Calculated properties

[r2SCAN+rVV10] amorphous SiO2 with 4.1 OH per nm², gain peak (mostly the bend of OH bonded to Si; the lower in wavenumber of 2 such) in the infrared difference spectrum (after less before, reacting groups only, field normal to the surface, 20 cm-1 line width) of the step O-H* + SiMe3(NC4H8) → O-SiMe2(NC4H8)* + CH4, 1.5 nm² cell (remark: such values missed their lab check in r2SCAN+rVV10; one small patch, and a learned potential made the glass; the product may have lower forms): wave number (harmonic) = 1169 cm-1